DFT results

Crystal, Space group, Case, Theory, Result, observed
fluorite-type LuH2, Fm-3m, -, PBEsol, a-axis length 4.956 angstrom; density 9.655 g/cm^3; average distance from each atom to its closest neighbor 2.146 angstrom; minimum interatomic distance 2.146 angstrom, "a = 5.033 Å (fluorite type), density = 9.22 g/cm³ (fluorite)"
AlTaO₄ (aluminum tantalate), "I4₁md, #109", -, r2SCAN, a-axis length 6.470 angstrom; c-axis lattice parameter 5.920 angstrom, -
LaIrIn5, P4/mmm, "Pt substituting for Ir, 1 in 4", PBEsol, a-axis length 4.690 angstrom; c-axis lattice parameter 7.533 angstrom; average distance from the dopant site to its 8 nearest neighbors 2.790 angstrom; change in average atomic volume 0.407 %, -
Ga₉Ta₂Zr, "C2/m, #12", -, PBEsol, a-axis length 13.91 angstrom; b-axis length 5.389 angstrom; c-axis lattice parameter 5.154 angstrom; density 9.373 g/cm^3; average distance from each atom to its closest neighbor 2.682 angstrom; β angle of the conventional unit cell 97.72 °, -